Simulation summary

La3Ir7Ge2 in R-3m
functional: r2SCAN
real relative permittivity (n² − k²) at 633 nm: -3.5
ε″(633 nm): 32